First-principles data

| crystal | symmetry | case | functional | remark | result |
|---|---|---|---|---|---|
| MoTi₂HfN₄ | P3̄m1 | - | HSE06 | - | density of states within about 0.2 eV of the Fermi level 0.282 states/eV per atom |
| Ba2Pd6CuP | R-3m | (11-20) surface, 13.6 Å film | r²SCAN | - | density of states within about 0.2 eV of the Fermi level 0.363 states/eV per atom |
| Rh₂LaSi₂N | I4/mmm | (100) slab, slab thickness = 4.0 Å | r²SCAN+SOC | - | density of states within about 0.2 eV of the Fermi level 0.508 states/eV per atom |
| ScGa | Cmcm | - | r²SCAN+SOC | - | density of states within about 0.2 eV of the Fermi level 0.770 states/eV per atom; mean Fermi velocity 3.224 10⁵ m/s |
| Hf6CuTe2 | P-62m | (10-10) surface, 19.5 Å film | PBEsol | - | density of states within about 0.2 eV of the Fermi level 0.874 states/eV per atom |
| ZnAl | P4/mmm | (110) surface, 7.9 Å film | SOGGA | doubtful | density of states within about 0.2 eV of the Fermi level 0.328 states/eV per atom |
| Al₃Ga₄Ag | C2/m | (010) slab, slab thickness = 5.8 Å | mBEEF | - | density of states within about 0.2 eV of the Fermi level 0.381 states/eV per atom |
| BiCuO₃ | Pnma | (100) slab, slab thickness = 9.9 Å | HSE06 | - | density of states within about 0.2 eV of the Fermi level 0.303 states/eV per atom |
| WSi2C3 | - | (010) film, about 14 Å thick (on the ordered crystal's own axes), with Sn for the outermost C | PBEsol | - | density of states within about 0.2 eV of the Fermi level 0.353 states/eV per atom |
| SnNi₂Ce₂ | Immm | (010) slab, slab thickness = 11.5 Å | PBEsol+SOC | - | density of states within about 0.2 eV of the Fermi level 2.327 states/eV per atom; largest spin moment on one atom 0.608 μB; largest orbital moment on one atom, in size 0.275 μB |
| Zr2NbAg | - | (110) film, about 7 Å thick, with Au for the outermost Ag | HSE06 | - | density of states within about 0.2 eV of the Fermi level 1.046 states/eV per atom |
| Pt₃Ru₂ | R3̄m | (101̄1) slab, slab thickness = 9.4 Å | HSE06 | - | density of states within about 0.2 eV of the Fermi level 0.970 states/eV per atom |
| Al₆CoRh₂Ru₃ | Immm | (001) slab, slab thickness = 18.8 Å | r²SCAN+rVV10 | - | density of states within about 0.2 eV of the Fermi level 0.335 states/eV per atom |
| CrTaC2 | P4/mmm | (110) surface, 10.8 Å film | LDA | - | density of states within about 0.2 eV of the Fermi level 0.846 states/eV per atom; spin polarisation near the Fermi level 12.76 %; largest spin moment on one atom 1.481 μB |
| Ni₂PdTi₃ | P4/mmm | - | r²SCAN | - | density of states within about 0.2 eV of the Fermi level 1.314 states/eV per atom |
| Co₄VTi₃ | P4/mmm | - | PBEsol | - | density of states within about 0.2 eV of the Fermi level 1.052 states/eV per atom; spin polarisation near the Fermi level 36.99 %; shear modulus (Hill average) 62.72 GPa; Young's modulus (Hill average) 169.5 GPa; elastic constant C11 258.9 GPa; elastic constant C12 157.9 GPa |
| Pd₃Ta | P6₃/mmc | (0001) slab, slab thickness = 11.5 Å | r²SCAN | - | density of states within about 0.2 eV of the Fermi level 0.495 states/eV per atom |
| SnRh₃ | I4/mmm | (100) slab, slab thickness = 4.0 Å | PBEsol | - | density of states within about 0.2 eV of the Fermi level 1.606 states/eV per atom |
| TiZrSi | P4/nmm | - | HSE06 | - | density of states within about 0.2 eV of the Fermi level 0.552 states/eV per atom |
| Sc3CuAl2 | P4/mmm | (101) surface, 6.1 Å film | HISS | - | density of states within about 0.2 eV of the Fermi level 0.578 states/eV per atom |
| HfMoSi | P-62m | - | HSEsol | - | density of states within about 0.2 eV of the Fermi level 0.770 states/eV per atom |
| MgSrGe₃ | Cmcm | - | MGGAC | - | density of states within about 0.2 eV of the Fermi level 0.263 states/eV per atom |
| V4WRu | Cmmm | (100) surface, 4.2 Å film | HSE06 | - | density of states within about 0.2 eV of the Fermi level 0.796 states/eV per atom |
| Nb8Fe | Fmmm | (001) surface, 13.6 Å film | N12 | - | density of states within about 0.2 eV of the Fermi level 1.127 states/eV per atom |
| AgAuMg₂Ba | I4mm | (100) slab, slab thickness = 4.5 Å | mBEEF | doubtful | density of states within about 0.2 eV of the Fermi level 0.484 states/eV per atom |
| Pt₃Mo | I4/mmm | - | mBEEF | - | density of states within about 0.2 eV of the Fermi level 0.733 states/eV per atom; mean Fermi velocity 4.461 10⁵ m/s |
| InAg₂Ca | P6₃/mmc | (101̄0) slab, slab thickness = 8.2 Å | r²SCAN | - | density of states within about 0.2 eV of the Fermi level 0.570 states/eV per atom |
| InPd | P2₁3 | (001) slab, slab thickness = 10.4 Å | LDA | doubtful | density of states within about 0.2 eV of the Fermi level 0.347 states/eV per atom |
| In₅Au₃Sb | Imm2 | (010) slab, slab thickness = 13.9 Å | LDA | doubtful | density of states within about 0.2 eV of the Fermi level 0.446 states/eV per atom |
| Zn₂Au₂Pd₅ | C2/m | (010) slab, slab thickness = 4.0 Å | HSE06 | - | density of states within about 0.2 eV of the Fermi level 0.286 states/eV per atom |
| Sn₂CuPdLa | P2₁/m | (010) slab, slab thickness = 13.4 Å | r²SCAN | - | density of states within about 0.2 eV of the Fermi level 0.528 states/eV per atom |
| Mo₂SeTe₃ | Pm | - | r²SCAN+D3(BJ) | - | density of states within about 0.2 eV of the Fermi level 0.245 states/eV per atom |